First-principles data

lattice diffusion of Ga in fcc Cu was studied in PBEsol (remark: the same calculation in r2SCAN missed its lab check), where its diffusion barrier of the Ga_CuV_Cu pair equals 0.84 eV.